Calculated properties

Crystal	Case	Theory	Remark	Result
non-crystalline In–Ga–Zn oxide with [In]:[Ga]:[Zn] = 1:3:6	O atom (bonded to 2 In and 2 Zn at 1.95 to 2.22 Å), sample 4, generated by quenching, no defect introduced	DFT-r2SCAN	such values missed their lab check; a learned potential made the glass	¹⁷O NMR quadrupolar coupling parameter C_Q 1.99 MHz; asymmetry ηQ of the quadrupole coupling tensor 0.42
non-crystalline In–Ga–Zn oxide with [In]:[Ga]:[Zn] = 1:3:2	O atom (bonded to 1 In, 2 Ga and 1 Zn; 3.31 Å from the defect) at an O vacancy holding one H (charge -1; as H on metal; the missing O was bonded to 2 Ga and 1 Zn; nearest metals Zn at 1.2 Å, Ga at 1.8 Å, Ga at 2.2 Å, Zn at 3.1 Å and Zn at 3.6 Å)	DFT-r2SCAN	such values missed their lab check; a learned potential made the glass; metals trap two of the electrons, and in HSE06 such forms are almost never as stable as charge +1; includes a lasting rearrangement of the glass	¹⁷O NMR quadrupolar coupling parameter C_Q 2.85 MHz; asymmetry ηQ of the quadrupole coupling tensor 0.75
low-density a-InGaZnO₄ (ρ = 4.75 g/cm³)	O atom (bonded to 1 Ga and 2 Zn; 2.99 Å from the defect) at interstitial H (charge -1; as H on metal; nearest metals Zn at 1.7 Å, In at 2.1 Å, Zn at 2.9 Å, In at 2.9 Å and Ga at 3.3 Å)	HSE06 on r2SCAN geometries	such values missed their lab check; a learned potential made the glass; usually not the lowest form at this charge	¹⁷O NMR quadrupolar coupling parameter C_Q 5.30 MHz
non-crystalline In–Ga–Zn oxide with [In]:[Ga]:[Zn] = 3:1:1	O atom (bonded to 2 In and 2 Ga; 2.71 Å from the defect) at an O vacancy holding one H (charge +1; as H on metal; the missing O was bonded to 3 In and 1 Ga; nearest metals Ga at 2.0 Å, In at 2.3 Å, In at 2.4 Å, In at 2.5 Å and In at 2.9 Å)	DFT-r2SCAN	such values missed their lab check; a learned potential made the glass	¹⁷O NMR quadrupolar coupling parameter C_Q 3.33 MHz; asymmetry ηQ of the quadrupole coupling tensor 0.71
amorphous In-Ga mixed oxide with a molar In-to-Ga ratio of 1:1	O atom (bonded to 1 In and 2 Ga at 1.84 to 2.23 Å), sample 3, generated by quenching, no defect introduced	DFT-r2SCAN	such values missed their lab check; a learned potential made the glass	¹⁷O NMR quadrupolar coupling parameter C_Q 5.35 MHz; asymmetry ηQ of the quadrupole coupling tensor 0.32
non-crystalline In–Ga–Zn oxide with [In]:[Ga]:[Zn] = 5:1:6	O atom (bonded to 1 Ga and 2 Zn; 3.47 Å from the defect) at an O vacancy (charge 0; the missing O was bonded to 1 In and 3 Zn; nearest metals In at 1.5 Å, Zn at 1.8 Å, Zn at 1.9 Å, Zn at 2.6 Å and Zn at 3.0 Å)	HSE06 on r2SCAN geometries	such values missed their lab check; a learned potential made the glass	¹⁷O NMR quadrupolar coupling parameter C_Q -3.28 MHz
am-Ga₂O₃	O atom (bonded to 3 Ga; 3.02 Å from the defect) at an O vacancy holding two H (charge 0; as two H on metals; the missing O was bonded to 3 Ga; nearest metals Ga at 1.7 Å, Ga at 1.9 Å, Ga at 2.1 Å, Ga at 2.9 Å and Ga at 3.2 Å)	DFT-r2SCAN	such values missed their lab check; a learned potential made the glass	¹⁷O NMR quadrupolar coupling parameter C_Q 6.22 MHz; asymmetry ηQ of the quadrupole coupling tensor 0.37
amorphous In-Ga oxide (In:Ga = 1:5)	O atom (bonded to 3 Ga; 3.94 Å from the defect) at interstitial H (charge +1; as a hydroxyl; nearest metals Ga at 2.3 Å, Ga at 2.4 Å, Ga at 2.5 Å, In at 3.1 Å and In at 3.2 Å)	DFT-r2SCAN	such values missed their lab check; a learned potential made the glass	¹⁷O NMR quadrupolar coupling parameter C_Q 4.93 MHz; asymmetry ηQ of the quadrupole coupling tensor 0.55
non-crystalline In–Ga–Zn oxide with [In]:[Ga]:[Zn] = 2:1:1	O atom (bonded to 4 In; 3.07 Å from the defect) at interstitial H (charge -1; as H on metal; nearest metals Zn at 1.5 Å, Ga at 2.1 Å, In at 2.6 Å, In at 3.2 Å and Ga at 3.5 Å)	DFT-r2SCAN	such values missed their lab check; a learned potential made the glass; usually not the lowest form at this charge	¹⁷O NMR quadrupolar coupling parameter C_Q 2.40 MHz; asymmetry ηQ of the quadrupole coupling tensor 0.89
non-crystalline In–Ga–Zn oxide with [In]:[Ga]:[Zn] = 4:2:3	O atom (bonded to 2 In and 2 Zn; 3.64 Å from the defect) at interstitial H (charge -1; as a hydroxyl; nearest metals In at 2.6 Å, In at 2.7 Å, In at 3.0 Å, Zn at 3.0 Å and In at 3.2 Å)	HSE06 on r2SCAN geometries	such values missed their lab check; a learned potential made the glass; metals trap two of the electrons, and in HSE06 such forms are almost never as stable as charge +1	¹⁷O NMR quadrupolar coupling parameter C_Q 1.79 MHz
amorphous Ga-Zn mixed oxide with a molar Ga-to-Zn ratio of 1:1	O atom (bonded to 2 Ga and 1 Zn at 1.86 to 1.99 Å), sample 2, generated by quenching, no defect introduced	r2SCAN with semicore states	such values missed their lab check; a learned potential made the glass	¹⁷O NMR quadrupolar coupling parameter C_Q 4.89 MHz
non-crystalline In–Ga–Zn oxide with [In]:[Ga]:[Zn] = 2:3:1	O atom (bonded to 1 In and 2 Ga; 2.57 Å from the defect) at an O vacancy (charge +2; the missing O was bonded to 1 In and 2 Ga; nearest metals In at 2.1 Å, Ga at 2.3 Å, Ga at 2.5 Å, Ga at 2.6 Å and Ga at 3.5 Å)	DFT-r2SCAN	such values missed their lab check; a learned potential made the glass	¹⁷O NMR quadrupolar coupling parameter C_Q 4.27 MHz; asymmetry ηQ of the quadrupole coupling tensor 0.80
amorphous In-Zn mixed oxide with a molar In-to-Zn ratio of 1:1	O atom (bonded to 1 In and 3 Zn; 2.96 Å from the defect) at interstitial H (charge -1; as H on metal; nearest metals Zn at 1.7 Å, In at 1.8 Å, Zn at 2.7 Å, Zn at 2.8 Å and Zn at 2.8 Å)	HSE06 on r2SCAN geometries	such values missed their lab check; a learned potential made the glass; usually not the lowest form at this charge	¹⁷O NMR quadrupolar coupling parameter C_Q 2.61 MHz
amorphous Ga-Zn mixed oxide with a molar Ga-to-Zn ratio of 5:1	O atom (bonded to 2 Ga at 1.77 to 1.78 Å), sample 1, generated by quenching, no defect introduced	r2SCAN with semicore states	such values missed their lab check; a learned potential made the glass	¹⁷O NMR quadrupolar coupling parameter C_Q -4.89 MHz
am-In₂O₃	O atom (bonded to 3 In at 2.07 to 2.13 Å) (the lower in coupling of 2 such), sample 2, generated by quenching, no defect introduced	LAK on r2SCAN geometries	such values missed their lab check; a learned potential made the glass	¹⁷O NMR quadrupolar coupling parameter C_Q 4.36 MHz
amorphous In-Ga-Zn oxide (In:Ga:Zn = 4:1:1)	O atom (bonded to 3 In; 3.16 Å from the defect) at an O vacancy (charge +2; the missing O was bonded to 1 In, 1 Ga and 2 Zn; nearest metals In at 2.3 Å, Zn at 2.4 Å, Zn at 2.5 Å, Ga at 3.1 Å and Zn at 3.2 Å)	LAK on r2SCAN geometries	such values missed their lab check; a learned potential made the glass; includes a lasting rearrangement of the glass	¹⁷O NMR quadrupolar coupling parameter C_Q 5.33 MHz
non-crystalline In–Ga–Zn oxide with [In]:[Ga]:[Zn] = 3:1:2	O atom (bonded to 2 In and 2 Zn; 3.32 Å from the defect) at an O vacancy holding one H (charge +1; as H on metal; the missing O was bonded to 3 In and 1 Ga; nearest metals In at 2.0 Å, In at 2.2 Å, In at 2.3 Å, Ga at 2.8 Å and Zn at 3.2 Å)	HSE06 on r2SCAN geometries	such values missed their lab check; a learned potential made the glass; the sign means little, as η is near 1	¹⁷O NMR quadrupolar coupling parameter C_Q 2.74 MHz
non-crystalline In–Ga–Zn oxide with [In]:[Ga]:[Zn] = 2:2:1	O atom (bonded to 1 In, 1 Ga and 1 Zn; 3.07 Å from the defect) at interstitial H (charge -1; as a hydroxyl; nearest metals Ga at 2.7 Å, Zn at 2.7 Å, In at 2.9 Å, In at 2.9 Å and In at 3.1 Å)	DFT-r2SCAN	such values missed their lab check; a learned potential made the glass; metals trap two of the electrons, and in HSE06 such forms are almost never as stable as charge +1	¹⁷O NMR quadrupolar coupling parameter C_Q -4.31 MHz; asymmetry ηQ of the quadrupole coupling tensor 0.78
amorphous Ga-Zn oxide (Ga:Zn = 2:1)	O atom (bonded to 2 Ga and 1 Zn; to 3 Ga and 1 Zn without the defect; 3.86 Å from the defect) at interstitial H (charge +1; as a hydroxyl; nearest metals Zn at 2.3 Å, Ga at 2.4 Å, Zn at 2.6 Å, Zn at 2.8 Å and Ga at 3.1 Å)	DFT-r2SCAN	such values missed their lab check; a learned potential made the glass	¹⁷O NMR quadrupolar coupling parameter C_Q -3.43 MHz; asymmetry ηQ of the quadrupole coupling tensor 0.78
amorphous In-Ga-Zn oxide (In:Ga:Zn = 3:2:1)	O atom (bonded to 1 In and 2 Ga; 3.94 Å from the defect) at an O vacancy (charge 0; the missing O was bonded to 2 In and 2 Ga; nearest metals In at 2.1 Å, In at 2.1 Å, Ga at 2.1 Å, Ga at 2.4 Å and In at 3.5 Å)	LAK on r2SCAN geometries	such values missed their lab check; a learned potential made the glass	¹⁷O NMR quadrupolar coupling parameter C_Q 2.70 MHz
amorphous Ga-Zn mixed oxide with a molar Ga-to-Zn ratio of 1:2	O atom (bonded to 1 Ga and 3 Zn; 2.89 Å from the defect) at an O vacancy (charge 0; the missing O was bonded to 2 Ga and 1 Zn; nearest metals Ga at 1.5 Å, Ga at 1.6 Å, Zn at 2.0 Å, Zn at 2.7 Å and Zn at 3.6 Å)	LAK on r2SCAN geometries	such values missed their lab check; a learned potential made the glass	¹⁷O NMR quadrupolar coupling parameter C_Q 1.82 MHz
amorphous In-Ga-Zn oxide (In:Ga:Zn = 1:1:2)	O atom (bonded to 1 In, 1 Ga and 2 Zn at 1.95 to 2.48 Å), defect-free, quenched sample 6	r2SCAN with semicore states	such values missed their lab check; a learned potential made the glass	¹⁷O NMR quadrupolar coupling parameter C_Q -4.05 MHz
non-crystalline In–Ga–Zn oxide with [In]:[Ga]:[Zn] = 2:1:2	O atom (bonded to 2 In and 1 Zn; 2.84 Å from the defect) at an O vacancy (charge 0; the missing O was bonded to 3 In and 1 Ga; nearest metals Ga at 1.8 Å, In at 2.0 Å, In at 2.4 Å, In at 2.5 Å and Ga at 3.5 Å)	DFT-r2SCAN	such values missed their lab check; a learned potential made the glass	¹⁷O NMR quadrupolar coupling parameter C_Q 5.94 MHz; asymmetry ηQ of the quadrupole coupling tensor 0.39
amorphous In-Ga-Zn oxide (In:Ga:Zn = 10:1:1)	O atom (bonded to 3 In; 2.48 Å from the defect) at interstitial H (charge -1; as H on metal; nearest metals In at 2.0 Å, In at 2.0 Å, In at 2.5 Å, In at 3.0 Å and Zn at 3.1 Å)	HSE06 on r2SCAN geometries	such values missed their lab check; a learned potential made the glass; usually not the lowest form at this charge	¹⁷O NMR quadrupolar coupling parameter C_Q 7.33 MHz